With ωB97X-D3(BJ), we obtain for the reactant complex of the gas-phase ligand exchange Ru(dmpd)2 + AlCl3 → Ru(dmpd)Cl + Al(dmpd)Cl2 (singlet; dmpd: 2,4-dimethylpentadienyl) a Al-C distance (bond that the reaction forms) of 2.59 Å and a Al-C Mayer bond order (bond that the reaction forms) of 0.19.
Calculations on the protonolysis reaction Al(CH3)2Cl + (CH3)2NNH2 → Al(CH3N(CH3)NH)(CH3)Cl + CH4 in the gas phase with ωB97X-D3(BJ) yield a Al-C distance (reacting bond in the first reactant) of 1.94 Å, a Al-C Mayer bond order (reacting bond in the first reactant) of 1.10, a Hirshfeld charge on the Al in the first reactant of 0.58 e, a H-N distance (reacting bond in the second reactant) of 1.01 Å and a H-N Mayer bond order (reacting bond in the second reactant) of 0.99.
With ωB97X-D3(BJ), we obtain for the product complex of the vapor-phase ligand redistribution InH(CH3)2 + AlH3 → InH2(CH3) + AlH2(CH3) (spin multiplicity 1) a Al-C distance (bond that the reaction forms) of 1.95 Å and a Al-C Mayer bond order (bond that the reaction forms) of 1.09.
Calculations on the reactant complex of the gas-phase protolysis Al(CH3CH(CH3)O)(CH3)F + HF → Al(CH3CH(CH3)O)F2 + CH4 (spin multiplicity 1) with ωB97X-D3(BJ) yield a Al-C distance (bond that the reaction breaks) of 1.93 Å, a Al-C Mayer bond order (bond that the reaction breaks) of 1.12, a H-F distance (bond that the reaction breaks) of 0.96 Å, a H-F Mayer bond order (bond that the reaction breaks) of 0.85, a Al-F distance (bond that the reaction forms) of 2.10 Å and a Al-F Mayer bond order (bond that the reaction forms) of 0.33.
With ωB97X-D3(BJ), we obtain for the gas-phase insertion Al(CH3CH(CH3)O)(CH3)2 + GeH2 → Al(CH3CH(CH3)O)(GeH2CH3)(CH3) a Al-C distance (broken bond, in the product) of 3.72 Å, a Al-C Mayer bond order (broken bond, in the product) of 0.00, a Al-Ge distance (new bond in the product) of 2.46 Å, a Al-Ge Mayer bond order (new bond in the product) of 0.93, a Ge-C distance (new bond in the product) of 1.97 Å and a Ge-C Mayer bond order (new bond in the product) of 1.07.
With ωB97X-D3(BJ), we obtain for the first-order saddle point on the gas-phase protolysis pathway from Al(CH3)(NH2)2 + NH3 to Al(NH2)3 + CH4 (singlet PES) a Al-C distance (breaking bond) of 2.18 Å, a Al-C Mayer bond order (breaking bond) of 0.60, a H-N distance (breaking bond) of 1.32 Å, a H-N Mayer bond order (breaking bond) of 0.41, a Al-N distance (forming bond) of 1.92 Å and a Al-N Mayer bond order (forming bond) of 0.70.
Calculations on the transition state of the gas-phase ligand exchange Ir(EtCp)(CO)2 + AlCl3 → IrCl(CO)2 + Al(EtCp)Cl2 (reaction step 2 of 2 on the singlet potential energy surface) with ωB97X-D3(BJ) yield a Al-C distance (bond that the reaction forms) of 2.00 Å and a Al-C Mayer bond order (bond that the reaction forms) of 1.06.